Task: estimate the DLPNO-CCSD(T)/CBS//B3LYP-D4 plus ωB97M-V/SMD solvation result for the transformation of H2O plus SiH(SiH3)2(OSiH3) into SiH(OH)(SiH3)(OSiH3) plus SiH4 under aqueous conditions (undissociated solutes at 1 mol L⁻¹ in pure water, no explicit solvent molecules) (remark: checked against only a few measurements).
Answer: ΔG at 25 °C -103.9 kJ mol⁻¹

Task: estimate the ωB97M-V//ωB97X-D3(BJ) result for the gas-phase dissociation SnCl3(NHtBu) → SnCl2(NHtBu) + Cl (remark: not checked against measurements).
Answer: bond dissociation energy (BDE) at 0 K 3.61 eV

Q: What does r²SCAN+rVV10 give for Mo-doped polar orthorhombic (Pca2_1) Hf0.5Zr0.5O2 with Mo on 12.5% of the cation sites and compensating vacancies on 6.25% of the cation sites (fully relaxed, one Zr14Hf12Mo4O64 special quasirandom structure (SQS), single-domain, x_1 along the long axis and x_3 along P, with P referenced to fluorite) (remark: not checked against measurements; functionals disagree widely)?
A: The e33 piezoelectric coefficient is -1.21 C m⁻².

Task: estimate the PBE0-D4//rev-vdW-DF2 result for solid PbBr2 (chain structure, space group Pnma, 4 formula units per primitive cell) (remark: the same calculation in rev-vdW-DF2 missed its lab check on differences between like compounds; melting and decomposition are ignored; the crystal's vibrations may need more k-points).
Answer: vapour pressure at 25 °C expressed as log₁₀(p/Pa) -18.2, vapour pressure at 425 °C expressed as log₁₀(p/Pa) 0.3, vapour pressure at 475 °C expressed as log₁₀(p/Pa) 1.2, vapour pressure at 525 °C expressed as log₁₀(p/Pa) 2.0 and sublimation temperature at 1 Torr vapor pressure 809 K

Task: estimate the a collision-limit estimate on ωB97M(2)//PBE0-D3(BJ) result for the gas-phase reaction Ni(CO)4 → Ni(CO)3 + CO (remark: not checked against measurements).
Answer: log10 of an upper bound on the high-pressure rate constant in s⁻¹ at 200 °C 1.0, log10 of an upper bound on the high-pressure rate constant in s⁻¹ at 300 °C 4.0 and log10 of an upper bound on the high-pressure rate constant in s⁻¹ at 400 °C 6.1

Q: What does B2GP-PLYP-D3(BJ)//ωB97X-D3(BJ) give for the gas-phase dissociation As(SiMe3)Cl2 → As(SiMe3)Cl + Cl (remark: not checked against measurements)?
A: The bond dissociation energy (BDE) at 0 K is 3.20 eV.

Q: What does ωB97M-V//ωB97X-D3(BJ) give for gaseous nPrCOOH (name: butyric acid)?
A: The cation relaxation energy (E_rearranged − E_neutral geometry) is -1.17 eV.

Task: estimate the PBEsol result for a 2-atom copper cluster adsorbed on the (2×1)-reconstructed Si(100) surface passivated by one OH and one H per dimer, with all OH aligned on one side of the row (most stable cluster geometry obtained, surface reaction not included) (remark: the same calculation in r2SCAN+rVV10 missed its lab check; an atom lies within the surface).
Answer: per-atom energy with the bulk metal as zero 1.38 eV and binding energy per atom relative to free atoms (positive = bound) 2.70 eV

Q: What does LAK on r²SCAN geometries give for an O atom (bonded to 4 Ga; to 3 Ga without the defect; 2.31 Å from the defect) at an O vacancy holding one H (charge +1; as H on metal; the missing O was bonded to 3 Ga; nearest metals Ga at 1.8 Å, Ga at 2.0 Å, Ga at 2.3 Å, Ga at 3.1 Å and Ga at 3.2 Å) in Ga2O3 (amorphous) (remark: such values missed their lab check; a learned potential made the glass)?
A: The ¹⁷O NMR quadrupolar coupling parameter C_Q is 3.22 MHz.

Task: estimate the HSE06 result for tetragonal (P42/nmc) Hf0.5Zr0.5O2 co-doped with 3.12 at.% In and 3.12 at.% Ta (cation basis) (σ = 0, single SQS configuration, Hf15Zr15InTaO64) (remark: not checked against measurements).
Answer: computed band gap (counting any defect levels) 5.64 eV

Task: estimate the HSE06 on r²SCAN geometries result for an H atom (neighbours In at 1.87 Å (which has 5 O), In at 2.23 Å (5 O), In at 2.25 Å (4 O); nearest O at 2.52 and 2.59 Å) at an O vacancy holding one H (charge -1; as H on metal; the missing O was bonded to 4 In; nearest metals In at 1.8 Å, In at 2.0 Å, In at 2.6 Å, In at 2.8 Å and In at 3.4 Å) in amorphous 4:1:1 indium-gallium-zinc oxide (remark: such values missed their lab check, which had only other elements; a learned potential made the glass; it may ionize in a larger cell; metals trap two of the electrons, and in HSE06 such forms are almost never as stable as charge +1).
Answer: ²H quadrupole coupling constant C_Q 0.030 MHz and electric-field-gradient (EFG) asymmetry η 0.56

Q: What does transition-state theory on r²SCAN+rVV10 give for the reaction O-H* + Ru(cymene)(chd) → O-Ru(chd)(cymene·H)* (Ru(cymene)(chd) = (1,3-cyclohexadiene)(p-cymene)ruthenium) at a full inhibitor layer of bis(dimethylamino)dimethylsilane (bound by SiMe2(NMe2)2 + H* → SiC4H12N* + C2H7N; 2.1 per nm²) on amorphous SiO2 with 4.1 OH/nm² (surface cell area 1.45 nm², p = 10 Pa) (remark: not checked against measurements; from a constrained structure, not a true saddle; one patch of a glass that a learned potential made; the product can fall back, so it assumes a further step that takes 1 s; the slab has a lower form; with estimated vibrations)?
A: The base-10 logarithm of the per-site net rate in s⁻¹ at 150 °C, assuming no competing reactions is -29.1, the base-10 logarithm of the per-site net rate in s⁻¹ at 250 °C, assuming no competing reactions is -26.7 and the base-10 logarithm of the per-site net rate in s⁻¹ at 350 °C, assuming no competing reactions is -25.0.

Task: estimate the DD-PBE0 result for fluorine substituting for oxygen in amorphous InGaZnO4 with a low density of 5.53 g/cm³ (O site with d(O–Ga) = 1.90 Å, d(O–Zn) = 2.02, 2.12 Å and d(O–In) = 2.11 Å in the defect-free cell, εF at CBM, μ = ½E(F2) and ½E(O2)) (remark: a learned potential made the glass; not checked against measurements; one site in one model; the ion has left its site, so it's more like an interstitial near a neutral vacancy; includes a lasting rearrangement of the glass).
Answer: ΔEf (charge -1) -0.47 eV

Q: What does harmonic transition-state theory on rev-vdW-DF2 give for the reaction Co(CH2CHCH2)(CO)2* → Co(CO)2* + CH2CHCH2* on Co(0001) (remark: this method missed its lab check on barriers)?
A: The log10 of the forward rate coefficient in s⁻¹ at 200 °C is 9.2, the log10 of the forward rate coefficient in s⁻¹ at 300 °C is 9.8, the log10 of the forward rate coefficient in s⁻¹ at 400 °C is 10.2 and the log10 of the site-normalized backward rate constant in s⁻¹ at unit coverages, 300 °C is 8.2.

Task: estimate the r²SCAN+rVV10 result for the band of the O-H stretch of OH bonded to three Mg (12 modes per cell) on hydroxylated MgO(111), with 13.1 bridging OH per nm² (0.9 nm² cell) (remark: such values missed their lab check in r2SCAN+rVV10).
Answer: intensity-weighted average harmonic wavenumber 3906 cm^-1, anharmonic wavenumber ν̃_anh (Morse approximation) 3718 cm^-1 and harmonic wavenumber with deuterium substituted for hydrogen 2844 cm^-1

Task: estimate the ωB97M-V//ωB97X-D3(BJ) result for the gas-phase dissociative electron attachment e⁻ + GaMe2(OCH2CF3) → GaMe2 + OCH2CF3⁻ (remark: not checked against measurements).
Answer: thermochemical onset at 0 K 1.83 eV

Task: estimate the r²SCAN + harmonic transition-state theory result for interstitial F diffusion in zirconium mononitride (space group Fm-3m) (F2 atmosphere at 1 bar, treated as a dilute solid solution with no compound precipitation) (remark: not checked against measurements; beyond the dilute limit, so only a formal value).
Answer: log10 permeability in atoms/(m·s) at 100 °C -3.4

Q: What does RPBE + transition-state theory with a kT/h prefactor give for three-coordinated Si defect (2 × N, 1 × O neighbors) near the interface of Si(001) with Si4O5N2 (1.9 Å into the amorphous Si4O5N2 from interface 1, total charge 0, reaction: Si-H + NH3 → Si-NH2 + H2) (remark: one path at one site in one model; a route with other bond changes is lower; an end point may not be fully relaxed; more than one step, with one saddle converged; not checked against measurements)?
A: The log10 k_−1 (k_−1 in s⁻¹, reverse step, ZPE-corrected) at 125 °C is -20.4 and the log10 k_−1 (k_−1 in s⁻¹, reverse step, ZPE-corrected) at 400 °C is -6.6.

Task: estimate the G₀W₀@r²SCAN + r²SCAN+rVV10 relaxation energies result for a Mg_{Mo} center in 2H-molybdenum(IV) sulfide (space group P63/mmc) (remark: a doubtful quasiparticle; not converged with the cell's size; not checked against measurements).
Answer: double acceptor level (−/2−) above Ev 0.88 eV

Q: What does r²SCAN+rVV10 give for a Si dangling bond (backed by two Si and one Ge, a centre of the Pb family) near the interface of SiO2 on Si0.75Ge0.25(001) with the in-plane lattice parameter of the Si0.75Ge0.25 fixed to that of Si (0.9 Å into the Si0.75Ge0.25 from interface 1, total charge 0, reaction: Si• + H2O → Si-OH + H) (remark: one path at one site in one model; the released atom ends up bonded, not free; not checked against measurements)?
A: The energy barrier from the initial state to the transition state is 1.00 eV.

Q: What does ωB97M-V//ωB97X-D3(BJ) give for the dissociation of gaseous Ru(CO)(N2) into Ru(N2) and CO (remark: not checked against measurements)?
A: The bond dissociation energy (BDE) at 0 K is 2.09 eV.

Task: estimate the r²SCAN + spin-orbit coupling result for La2PI2 (space group P-3m1) (r2SCAN structure) (remark: without dispersion, so weakly bound layers or chains may lie too far apart).
Answer: average Fermi velocity 5.20 ×10⁵ m/s

Task: estimate the harmonic transition-state theory on RPBE//rev-vdW-DF2 result for the surface reaction AlHI2_ads → AlHI_ads + I_ads on single-crystal Mo(110) (remark: an adsorbate has partly split).
Answer: log10 of the site-normalized backward rate constant in s⁻¹ at unit coverages, 300 °C 9.8

Task: estimate the HSE06 (relaxed in HSE06) result for molecular N2 at an interstitial site in a-In-Zn-O (In:Zn atomic ratio 1:3) (cavity-adjacent position occupied in the 0 charge state by molecular N2, both N atoms uncoordinated by metal, εF at the CBM, chemical potential taken from N2 gas) (remark: a learned potential made the glass; not checked against measurements; without dispersion; one site in one model).
Answer: ΔEf (charge 0) 1.72 eV

Q: What does r²SCAN + defect scattering theory give for a Se_{W} center in wolfram (space group Im-3m) (remark: spin-orbit coupling would change it)?
A: The residual resistivity increase per at.% of defects, dilute limit is 10.7 μΩ cm per at.%.

Task: estimate the HISS result for O on N's site in beta-Si3N4 (space group P63/m) (on the N site with 3 Si neighbours at a mean 1.73 Å, net spin 1 μB at charge 0 and 0 μB at charge -1) (remark: one charge is never the lowest (negative U); such values missed their lab check).
Answer: emission FWHM at 0 K for hole capture in charge state -1 0.66 eV

Task: estimate the r²SCAN + Boltzmann transport with a constant mean free path result for BiPtTe (space group P213) (r2SCAN structure) (remark: not checked against measurements; without dispersion, so weakly bound layers or chains may lie too far apart).
Answer: transverse ordinary magnetoresistance Δρ/ρ0 (three-axis mean, B × mean free path = 100 T·nm) 1.4 %, transverse ordinary magnetoresistance Δρ/ρ0 (three-axis mean, B × mean free path = 1000 T·nm) 46 %, longitudinal Lorentz-force magnetoresistance Δρ/ρ0 (three-axis mean, B × mean free path = 100 T nm) 0.76 % and longitudinal Lorentz-force magnetoresistance Δρ/ρ0 (three-axis mean, B × mean free path = 1000 T nm) 29 %

Task: estimate the r²SCAN+rVV10 result for a metal-ferroelectric-metal stack of (001)-oriented P4mm BaTiO3 and Fe(001) electrodes at zero bias (thickness 17 cation planes, terminated by BaO, body-centered cubic iron strained to match the ferroelectric, abrupt junctions, single-domain state) (remark: not checked against measurements; sensitive to the k-mesh; carriers spilled into the film in r2SCAN+rVV10, so barriers and fields reflect a pinned band edge, not the interface).
Answer: internal electric field along the film normal (positive along the polarization) 0.1 MV/cm

Task: estimate the a collision-limit estimate on r²SCAN-D4//PBE0-D3(BJ) result for the gas-phase reaction WF4(OH)2 → WF4(OH) + OH (remark: not checked against measurements).
Answer: log10 of an upper bound on the high-pressure rate constant in s⁻¹ at 200 °C -25.3, log10 of an upper bound on the high-pressure rate constant in s⁻¹ at 300 °C -17.7 and log10 of an upper bound on the high-pressure rate constant in s⁻¹ at 400 °C -12.5

Task: estimate the r2SCAN result for 1T-nickel ditelluride (r2SCAN-relaxed structure) (remark: without dispersion, so weakly bound layers or chains may lie too far apart).
Answer: average Fermi velocity 6.76 ×10⁵ m/s

Task: estimate the r²SCAN+rVV10//PBE0-D3(BJ) result for the gas-phase reaction Ta(CH3O)5 → TaH(CH3O)4 + HCHO (remark: not checked against measurements).
Answer: reaction enthalpy ΔrH at T = 298 K 225.9 kJ mol⁻¹

Q: What does ωB97M-V/C-PCM//B3LYP-D4 give for the aqueous cleavage of the Si-Si bond of Si(NH2)3-SiH3 (a cluster model of silicon-rich nitride) by HF (3 further explicit waters, etchant at 1 mol/L, associative path) (remark: this method missed its lab check; probably overstates the barrier, as another protonated group would leave first)?
A: The effective activation Gibbs energy at 25 °C (maximum rise above the lowest preceding minimum, reactants and off-path minima included) is 68.4 kJ mol⁻¹ and the common logarithm of the transition-state theory (TST) rate per bond per second in 1 molar etchant at 25 °C is 0.8.